Calculated properties

With r2SCAN+rVV10, we obtain for trigonal Pt1 S1 Se5 Sn2 (space group P3m1, #156) (pressure: 2 GPa) a mean atomic volume of 22.7 Å^3/atom. With SevenNet-l3i5 (machine-learned potential), we obtain for Sr3Sc2O6 (space group I4/mmm) (-2.4% biaxial strain in the (001) plane) a mean atomic volume of 15.0 Å^3/atom.